According to transition-state theory on ωB97M-V//r2SCAN+rVV10, the reaction Mo(cht)(CO)3 → Mo(cht)(CO)2* + CO (Mo(cht)(CO)3 = tricarbonyl(cycloheptatriene)molybdenum) at a full inhibitor layer of aniline (bound by aniline + OH* → C6H6N* + H2O; 4.5 per nm²), less one molecule per cell, on amorphous Al2O3 with 7.2 OH per 100 Å² of surface (1.11 nm² surface unit cell, gas-phase pressure of 10 Pa) (remark: not checked against measurements; from a constrained structure, not a true saddle; one patch of a glass that a learned potential made; the slab has a lower form; with estimated vibrations) has a log10 of the surface reaction rate constant relative to the adsorbed state, k in s⁻¹, T = 250 °C of -31.9.

According to r2SCAN-D4//ωB97X-D3(BJ), the gas-phase dissociative ionization e⁻ + SiH3(NEt2) → SiH3⁺ + NEt2 + 2 e⁻ (remark: not checked against measurements) has a thermochemical reaction threshold ΔE(0 K) of 11.72 eV.

At the GGA-PBEsol level, the yttrium copper phosphide YCuP2 in No. 129 (r2SCAN-relaxed structure) shows a ρλ along the a axis at constant λ of 13.0 ×10⁻¹⁶ Ω m², a ρλ along the c axis at constant λ of 217 ×10⁻¹⁶ Ω m² and a product of bulk resistivity and electron mean free path ρ0λ (constant λ, conductivity averaged over directions) of 19.0 ×10⁻¹⁶ Ω m².

At the LAK on r2SCAN geometries level, an In atom (bonded to 6 O; 3.71 Å from the defect) at interstitial H (charge -1; as H on metal; nearest metals In at 1.8 Å, In at 2.0 Å, Ga at 3.2 Å, In at 3.3 Å and Zn at 3.5 Å) in In-Ga-Zn oxide (amorphous, 10:1:1 metal atomic ratio) (remark: such values missed their lab check, which had only other elements; a learned potential made the glass; usually not the lowest form at this charge; the sign means little, as η is near 1) shows an indium-115 quadrupolar coupling C_Q of 233 MHz.